{"compound": "AlH2I adsorbed on Cu(111)", "method": "rev-vdW-DF2", "closest Al(ads)–Cu(surf) contact [Å]": 2.45, "closest H(ads)–Cu(surf) contact [Å]": 1.64, "closest I(ads)–Cu(surf) contact [Å]": 2.74, "longest aluminum-hydrogen bond length in the adsorbate [Å]": 1.77, "d(Al–I) in the adsorbate [Å]": 2.85}